{"formula": "hexagonal TiMnP", "sg": "P-62m, #189", "xc": "DFT-r2SCAN", "total magnetic moment per atom [μ_B/atom]": 0.19}
{"formula": "LaW2Si2C", "sg": "P4/mmm", "xc": "DFT-r2SCAN", "crystal density [g/cm3]": 9.71, "decomposition energy ΔE_d (compound minus competing phases) [meV/atom]": -4, "cohesive energy per atom [eV/atom]": 6.56, "DOS at E_F [per eV per atom]": 0.38}
{"formula": "Mg3TaO3F5", "sg": "Pmm2", "xc": "DFT-r2SCAN", "V/N [A^3/atom]": 11.2}
{"formula": "TmMg3", "sg": "P63/mmc", "xc": "DFT-PBE", "crystal density [g/cm3]": 4.05, "decomposition energy ΔE_d (compound minus competing phases) [meV/atom]": 14, "DOS at E_F [per eV per atom]": 0.94}